Simulation summary

SG4 gives Bi₂TeO₆ (space group Cmce) (external pressure of 9 GPa) a volume of 12.5 Å³/atom.

DFT (PBEsol) predicts that Mg2NiAl (space group P63/mmc) (-1.5% uniaxial strain along [1-100]) has a density of states within about 0.2 eV of the Fermi level of 0.335 states/eV per atom, an energy relative to the unstrained cell of 1.236 meV/atom and a uniaxial stress, positive in tension of -1.684 GPa.

DFT (PBEsol) predicts that Lu3PBi2 (space group P-3m1) (-2.25% biaxial strain in the (0001) plane) has a volume of 25.0 Å³/atom.

TM gives GaTlF6 (space group R-3) (remark: doubtful) a hole mass (harmonic mean over directions) of 2.786 m_e.

DFT (PBEsol) predicts that LaIn3 (space group Pm-3m) (on the lattice of CaIn3) (remark: doubtful) has a density of states within about 0.2 eV of the Fermi level of 0.600 states/eV per atom and a mean Fermi velocity of 4.488 10⁵ m/s.

DFT (PBEsol) predicts that Cu₂CaGeS₄ (space group I4̄2m) has a hole mass (harmonic mean over directions) of 0.802 m_e and a median energy of the optical transitions of 4.543 eV.

EAM (force field) predicts that Au₅Cu₃ intermetallic (space group I4mm) (external pressure of 8 GPa) has a volume of 14.2 Å³/atom.

r2SCAN+rVV10 predicts that TiNbSb (titanium niobium antimonide) (space group Pnma) (remark: doubtful: it includes the strain energy of another functional's geometry) has an energy of formation of -0.42 eV/atom.